Simulation summary

[CCSD(T)//ωB97X-D3(BJ)] gas-phase proton-transfer reaction MoCl3I2 + HI → MoCl2I3 + HCl (remark: the same calculation in ωB97M-V missed its lab check on transition metals' reaction enthalpies): ΔH_rxn at 298 K = -13.4 kJ/mol
[r²SCAN-D4/SMD//B3LYP-D4 with no outer waters] aqueous conversion of [Cd(C3H3O4)(H2O)5]⁺ (octahedral, singlet, ligand bound by 1 carboxyl O, protonated at carboxyl O) to [Cd(C3H3O4)(H2O)4]⁺ (octahedral, singlet, ligand bound by 2 carboxyl O, protonated at carboxyl O), balanced by liquid water; ligand, in any protonation state: malonate (remark: not checked against measurements): standard Gibbs energy change at 25 °C = 14.5 kJ/mol
[PBEsol on HSE06 geometries] HfO2 (space group Pca21), Zr on Hf's site next to a vacancy of O, charge -1, spin 1/2, on the O site with 4 Hf at a mean 2.18 Å, about C1 symmetry, nucleus: Zr with 6 O at 2.10 to 2.42 Å, part of the defect and with the most spin (remark: the electron may be partly the host's own): ∫(ρ↑ − ρ↓) dV over the atom's Voronoi cell = 0.326 electrons
[PBE0-D3(BJ)/SMD//B3LYP-D4] the aqueous cleavage of the Ti-N bond of TiF3-NHTi(OH)3 (a cluster model of the oxidised surface of a nitride of Ti) by H2O2 (keeping its O-O bond), 3 further explicit waters, etchant at 1 mol/L, a path on which the metal first binds the new group (remark: this method missed its lab check; the metal has fewer neighbors than in many solids, so may react far more easily than its film; the metal may hold too few waters; ωB97M-V's barriers on metals are below measured ones; forms with a further bridge, which can be much lower, were left out): largest free energy barrier at 25 °C measured from the reactants or any preceding minimum = 25.3 kJ/mol, base-10 logarithm of the per-bond Eyring rate in s⁻¹ at 25 °C and an etchant concentration of 1 mol L⁻¹ = 8.4
[HSE06 ΔSCF] (100)-oriented orthorhombic Hf0.5Zr0.5O2 on amorphous SiO2, O atom (bonded to 2 Zr at 2.11 to 2.41 Å and 2 Hf at 2.16 to 2.27 Å; 2.2 Å from the defect's centre; 5.1 Å into the orthorhombic Hf0.5Zr0.5O2 from the interface) at an O vacancy (charge +2; 5.9 Å into the orthorhombic Hf0.5Zr0.5O2 from the interface) in a stack (remark: atoms' shifts narrowly missed their lab check; one small model of the interface; the alloy is an ordered stand-in): O 1s core-level shift relative to the same atom in the defect-free structure = 0.59 eV
[r²SCAN+rVV10] amorphous-phase HfSiO4, reaction Hf-O + CH3OH → Hf-OCH3 + H-O of one molecule with one Hf-O bond, at one 1.87 Å bond picked for a low product, with the attacked Hf bonded to 6 O, and the leaving O to 2 Hf at an angle of 149° to the bond (remark: barely checked against measurements; a learned potential made the glass; other bonds change too; probably about 0.2 eV too low, to judge by coupled cluster on molecules; the search is unsure in glasses with a metal; the attacked bond doesn't fully break): energy of the activated complex relative to the free gas and the bare glass = -0.15 eV, activation energy relative to the molecule's lowest-energy state next to the bond = 0.35 eV
[PBEsol on HSE06 geometries] wurtzite GaN, tungsten incorporated on the gallium sublattice, charge +2, spin 1/2, about Cs symmetry, nucleus: Ga with 4 N at 1.92 to 2.00 Å, 3.27 Å from the atom with the most spin, mean of 2 alike: nuclear quadrupole coupling constant (NQCC) of gallium-69 = 23.4 MHz, ∫(ρ↑ − ρ↓) dV over the atom's Voronoi cell = 0.017 electrons
[r²SCAN+rVV10] hydrogen-passivated Si0.5Ge0.5(100)-2×1 surface with a single H bonded to every dimer atom, etch step (*Ge)2(*GeH)SiF + HF(g) + H2O(g) → (*Ge)(*GeH)SiF2 + *GeH + H2O(g) (HF breaking the Si-Ge back bond, with H2O as the proton's relay), at the Si that starts bonded to F at 1.61, Ge at 2.38, Ge at 2.39 and Ge at 2.45 Å, whose 2.39 Å bond breaks, 1.22 nm² cell (remark: one random arrangement of the alloy; the saddle covers only a later part of the step): Si-F distance at the transition state (a bond that the reaction forms) = 1.65 Å, O-H distance at the transition state (a bond that the reaction forms) = 0.99 Å, Ge-H distance at the transition state (a bond that the reaction forms) = 1.97 Å, fluorine–hydrogen separation in the transition state for the bond that breaks = 1.67 angstrom, oxygen–hydrogen separation in the transition state for the bond that breaks = 1.11 angstrom, silicon–germanium separation in the transition state for the bond that breaks = 3.22 angstrom
[HSE06 ΔSCF] HfO2/SiO2/Si(001), O atom (bonded to 3 Hf at 2.04 to 2.10 Å; 2.5 Å from the defect's centre; 3.3 Å into the amorphous HfO2 from the SiO2/HfO2 interface nearest the channel's upper face) at an O vacancy (charge 0; 1.1 Å into the amorphous HfO2 from the SiO2/HfO2 interface nearest the channel's upper face) in a stack (remark: atoms' shifts narrowly missed their lab check; one small model of the interface): O 1s core-level shift relative to the same atom in the defect-free structure = 0.01 eV
[RPBE on r²SCAN+rVV10 geometries] (001)-oriented polar orthorhombic Hf0.5Zr0.5O2 (space group Pca2_1) between short-circuited titanium-terminated TiN(111) electrodes, 8 cation planes thick, ordered alloy, rock-salt TiN strained to fit the film, abrupt single-domain model, polarization counted from cubic fluorite, with Zr in place of all the outermost cations at its top interface, polarized toward the top interface (remark: the same calculation in HSE06 missed its lab check; electrons in the film probably pin an interface's barrier): n-type Schottky barrier with polarisation pointing away from the interface = 0.73 eV, n-type SBH (polarization into the interface) = 0.32 eV, hole SBH at the interface on the tail side of the polarization vector = 3.41 eV, p-type Schottky barrier with polarisation pointing towards the interface = 3.83 eV
[B3LYP-D4/C-PCM] first transition state in the aqueous oxidation of the Si-P bond of SiH2(OH)-PH2 (a cluster model of phosphorus-doped silicon) by H2O2 with HCl, 3 further explicit waters, etchant at 1 mol/L, its parts already together, multistep oxidation; at this point: Si-O forms and 2 H transfers: internuclear distance of the scissile Si–P bond to the leaving group = 2.268 angstrom, imaginary frequency (absolute value) = 512 cm⁻¹, internuclear distance of the nascent Si–O bond = 2.212 angstrom, angle of the bond being formed to the leaving-group bond = 90 degrees
[r²SCAN+rVV10] N vacancy with added H near the interface of h-BN on monolayer WSe2, 1.9 Å into the h-BN from interface 1 (remark: one site in one model; shallow levels aren't counted; includes a wider rearrangement of the stack; its depth differs with its charge): most stable charge state from VBM to CBM of ML WSe2 = 0.00 e